DFT results

r2SCAN+rVV10 predicts that AgTa2Te4 in Pm, monoclinic has an average net Bader charge per Ag atom of 0.16 e, an average net Bader charge per Ta atom of 1.10 e and an average net Bader charge per Te atom of -0.59 e.